First-principles data

Within DD-RSH-CAM with spin-orbit coupling, Zn3MgTe4 (I-42m, No. 121) is found to have a calculated excess of the least direct gap over the band gap by DD-RSH-CAM of 0.00 eV.
Ga3ScN4 (Cm, No. 8) was studied in DD-RSH-CAM with spin-orbit coupling, where its calculated excess of the least direct gap over the band gap by DD-RSH-CAM equals 0.03 eV.
Within DD-RSH-CAM, C4N5S3 (P21/c, No. 14) is found to have a calculated excess of the least direct gap over the band gap by DD-RSH-CAM of 0.01 eV.
Within DD-RSH-CAM with spin-orbit coupling, tetragonal SrHfO3 (I4/mcm) is found to have a calculated excess of the least direct gap over the band gap by DD-RSH-CAM of 0.06 eV.